Calculated properties

With r2SCAN, we obtain for a vacancy of C next to interstitial H in 3C-SiC (F-43m) (in its lowest form at each charge) (remark: not checked against measurements) an ε(+1/0) − E_v of 1.64 eV, a pressure coefficient of ε(+1/0) − E_V of 2 meV/GPa and a d[E_C − ε(+1/0)]/dP of -4 meV/GPa.
Calculations on Sn2Na5 (R-3m) (r2SCAN structure) with r2SCAN yield a Sharvin conductance per unit area through the (0001) plane of 0.170 ×10¹⁵ S/m², a Sharvin conductance per unit area through the (10-10) plane of 0.231 ×10¹⁵ S/m², a Sharvin conductance per unit area through the (11-20) plane of 0.228 ×10¹⁵ S/m² and a Sharvin conductance per unit area through the (10-11) plane of 0.231 ×10¹⁵ S/m².
With ωB97M-V//ωB97X-D3(BJ), we obtain for the gas-phase dissociative ionization e⁻ + MoMeF5 → MoMeF4⁺ + F + 2 e⁻ (remark: not checked against measurements; a ground state's spin is unsure) a minimum energy thermochemically required for the reaction at 0 K of 12.50 eV.
Calculations on Ru (Fm-3m) (in tension along [100], other stresses relaxed) with RPBE yield a true stress at 1% elongation of 3.03 GPa, a true stress at 2.5% elongation of 7.42 GPa and a true stress at 5% elongation of 14.9 GPa.